hydroxylated (-111) face of monoclinic-phase HfO₂ bearing 2.3 terminal and 2.3 bridging OH groups per square nanometer, surface O atom (bonded to 3 Hf, and to Zr of the adsorbate; 1.3 Å below the adsorbate-free surface's top heavy atom) beside the adsorbed product of the step O-H* + Zr(NMe2)4 → O-Zr(NMe2)3* + HNMe2, coverage 0.76 per nm² by r2SCAN on r2SCAN+rVV10 geometries (remark: the product may have lower forms) → Bader charge of O (ground state) -1.37 e, Bader charge of O (with the core hole, counting its charge) -0.84 e
bare β-Si3N4(0001), C atom (bonded to 3 H and N; one of 2 alike) of intact adsorbed HNMe2, coverage 0.67 per nm² by HSE06 ΔSCF on r2SCAN+rVV10 geometries (remark: not checked against measurements; the surface is metastable, as it has a lower form) → core-level C 1s binding-energy shift (relative to C bonded to 3 H and N in gaseous HNMe2) 0.33 eV